First-principles data

When the (100) surface of Cu4Co (C2/m, no. 12) (10.9 Å thick) is calculated with DFT (PBEsol), the density of states within about 0.2 eV of the Fermi energy is 0.820 states/eV per atom, the degree of spin polarisation around EF is -56.38 % and the highest spin magnetic moment among all atomic sites is 1.556 μ_B. When the (100) surface of CdAgLi2 (F-43m, no. 216) (4.6 Å thick) is calculated with PBE+D3 (remark: doubtful), the density of states within about 0.2 eV of the Fermi energy is 0.376 states/eV per atom. When a film with its surfaces parallel to the (001) planes of GaAu (~13 Å thick, outermost Ga replaced by Sn) is calculated with PW91, the density of states within about 0.2 eV of the Fermi energy is 0.440 states/eV per atom. We ran DFT (LDA) on the (111) surface of AuCo3 (Pm-3m, no. 221) (8.4 Å thick) (remark: doubtful) and found that its density of states within about 0.2 eV of the Fermi energy is 1.002 states/eV per atom and its degree of spin polarisation around EF is -67.36 %. We ran DFT (LDA) on a film with its surfaces parallel to the (111) planes of Al3Ce (~10 Å thick, outermost Ce replaced by La) and found that its density of states within about 0.2 eV of the Fermi energy is 0.931 states/eV per atom. We ran DFT (PBE) on the (010) surface of VGeSn (Fdd2, no. 43) (6.7 Å thick) (remark: doubtful) and found that its density of states within about 0.2 eV of the Fermi energy is 0.901 states/eV per atom, its degree of spin polarisation around EF is 15.73 % and its highest spin magnetic moment among all atomic sites is 1.645 μ_B. We ran DFT (LDA) on a film with its surfaces parallel to the (110) planes of AlCr2 (~8 Å thick, outermost Al replaced by Mg) and found that its density of states within about 0.2 eV of the Fermi energy is 1.150 states/eV per atom. We ran DFT (PBEsol) on a film with its surfaces parallel to the (11-20) planes of CrB2 (~7 Å thick, outermost Cr replaced by V) and found that its density of states within about 0.2 eV of the Fermi energy is 0.665 states/eV per atom, its degree of spin polarisation around EF is 11.08 % and its highest spin magnetic moment among all atomic sites is 0.455 μ_B. When a film with its surfaces parallel to the (001) planes of CaSi (slab thickness of about 10 Å) is calculated with r2SCAN+D4 (remark: doubtful), the density of states within about 0.2 eV of the Fermi energy is 0.206 states/eV per atom. When the (11-20) surface of HfTaNb2N4 (P3m1) (7.5 Å film) is calculated with DFT (PBEsol), the density of states within about 0.2 eV of the Fermi energy is 0.614 states/eV per atom. When PdFe (R-3m, no. 166) is calculated with DFT (LDA), the density of states within about 0.2 eV of the Fermi energy is 0.856 states/eV per atom, the Fermi velocity averaged over the Fermi surface is 3.888 10⁵ m/s, the degree of spin polarisation around EF is -67.98 % and the highest spin magnetic moment among all atomic sites is 2.881 μ_B. In experiments on PdFe (P4/mmm), the ordered moment is 2.9 μB (for Fe, neutron diffraction). When the (11-20) surface of PtSeTe (P-3m1, no. 164) (7.8 Å thick) is calculated with optB86b-vdW, the density of states within about 0.2 eV of the Fermi energy is 0.594 states/eV per atom. We ran DFT (r2SCAN) on the (100) surface of TiZrN (Pmn21, no. 31) (7.9 Å thick) and found that its density of states within about 0.2 eV of the Fermi energy is 0.758 states/eV per atom. When the (100) surface of Hf3Ge2 (P4/mbm, no. 127) (3.6 Å thick) is calculated with DFT (PBEsol), the density of states within about 0.2 eV of the Fermi energy is 1.398 states/eV per atom. When the (11-20) surface of TiAl (P-6m2) (7.1 Å film) is calculated with DFT (r2SCAN), the density of states within about 0.2 eV of the Fermi energy is 0.731 states/eV per atom. When the (10-10) surface of NiAs-type TiS (11.1 Å thick) is calculated with DFT (PBE), the density of states within about 0.2 eV of the Fermi energy is 0.811 states/eV per atom. We ran DFT (PBEsol) on the (0001) surface of AuMg3 (P63/mmc, no. 194) (8.5 Å thick) and found that its density of states within about 0.2 eV of the Fermi energy is 0.350 states/eV per atom. When the (010) surface of NbTiO4 (Cmmm, no. 65) (6.8 Å thick) is calculated with PBE+U, the density of states within about 0.2 eV of the Fermi energy is 0.637 states/eV per atom. When the (100) surface of V2Nb2CN3 (Imm2, no. 44) (5.7 Å thick) is calculated with DFT (r2SCAN), the density of states within about 0.2 eV of the Fermi energy is 0.644 states/eV per atom. We ran DFT (r2SCAN) on the (100) surface of D022-Ga3Ti (5.6 Å thick) and found that its density of states within about 0.2 eV of the Fermi energy is 0.752 states/eV per atom. When a film with its surfaces parallel to the (010) planes of NiFeB2 (≈9-Å-thick layer, indices in the ordered crystal's lattice basis) is calculated with DFT (PBE), the density of states within about 0.2 eV of the Fermi energy is 0.457 states/eV per atom. We ran DFT (PBEsol) on the (001) surface of Bi2Sn2Ni3 (C2/m, no. 12) (15.7 Å thick) and found that its density of states within about 0.2 eV of the Fermi energy is 0.509 states/eV per atom. We ran RPBE on the (111) surface of Pd (8.9 Å thick) and found that its density of states within about 0.2 eV of the Fermi energy is 2.210 states/eV per atom. When a sheet of TiSnS4 (C2/m) (2 layers) is calculated with DFT (LDA) (remark: doubtful), the density of states within about 0.2 eV of the Fermi energy is 0.223 states/eV per atom. We ran DFT (r2SCAN) on the (110) surface of Heusler TiCo2Sn (Fm-3m) (8.5 Å film) (remark: doubtful) and found that its density of states within about 0.2 eV of the Fermi energy is 0.479 states/eV per atom, its degree of spin polarisation around EF is 22.27 % and its highest spin magnetic moment among all atomic sites is 1.171 μ_B. We ran DFT (LDA) on the (010) surface of CoMnP (Pnma, no. 62) (6.8 Å thick) and found that its density of states within about 0.2 eV of the Fermi energy is 0.708 states/eV per atom, its degree of spin polarisation around EF is -18.11 % and its highest spin magnetic moment among all atomic sites is 3.251 μ_B. When the (100) surface of SrAl4 (I4/mmm) (4.4 Å film) is calculated with DFT (PBEsol), the density of states within about 0.2 eV of the Fermi energy is 0.582 states/eV per atom. When the (11-20) surface of NiRu (R-3m, no. 166) (9.2 Å thick) is calculated with DFT (PBE), the density of states within about 0.2 eV of the Fermi energy is 1.807 states/eV per atom. When the (101) surface of Fe2LaP2 (I4/mmm, no. 139) (10.7 Å thick) is calculated with DFT (PBEsol) (remark: doubtful), the density of states within about 0.2 eV of the Fermi energy is 0.934 states/eV per atom. We ran DFT (PBEsol) on a film with its surfaces parallel to the (001) planes of WGeSi (~12 Å thick ({101} of the parent tetragonal lattice)) and found that its density of states within about 0.2 eV of the Fermi energy is 0.429 states/eV per atom. When the (110) surface of Al4Ni3 (C2/m, no. 12) (10.9 Å thick) is calculated with AM05, the density of states within about 0.2 eV of the Fermi energy is 0.501 states/eV per atom. When the (110) surface of Ti2PtAu (P4/mmm) (8.0 Å film) is calculated with WC, the density of states within about 0.2 eV of the Fermi energy is 1.136 states/eV per atom.